DFT results

| Formula | System | Theory | Remark | Result |
|---|---|---|---|---|
| m-hafnia | substitutional La impurity at the Hf site (LaHf), charge +2, spin 3/2, about C1 symmetry, nucleus: O with 1 O at 2.09 Å and 4 Hf at 2.20 to 2.45 Å, 7.0 Å from the atom with the most spin | PBEsol on HSE06 geometries | a lower, rearranged state exists | ¹⁷O hyperfine coupling (Axx + Ayy + Azz)/3 -17.5 MHz; uniaxial hyperfine constant b of the oxygen-17 nucleus (A∥ = a + 2b) -20.3 MHz; ¹⁷O quadrupole coupling constant -5.64 MHz; spin-up minus spin-down electron count in the atom's Voronoi cell 0.388 electrons |
| alpha-quartz silicon dioxide | complex formed by a substitutional Sn impurity at the Si site and a substitutional C impurity at the Si site (SnSi–CSi), charge +1, spin 1/2, about C1 symmetry, nucleus: O with 1 Si at 1.67 Å, with the most spin | r2SCAN on HSE06 geometries | in a test radical the isotropic part was over 25% off the all-electron value | ¹⁷O hyperfine coupling (Axx + Ayy + Azz)/3 -94.7 MHz; uniaxial hyperfine constant b of the oxygen-17 nucleus (A∥ = a + 2b) -132 MHz |